| Compound | Case | Method | Remark | ¹⁷O QCC (C_Q) [MHz] |
|---|---|---|---|---|
| low-density amorphous InGaZnO4 (5.53 g/cm³) | O atom (bonded to 1 In, 1 Ga and 2 Zn at 1.84 to 2.16 Å), non-defective cell, melt-quench realization 6 | r2SCAN with semicore states | such values missed their lab check; a learned potential made the glass | -3.68 |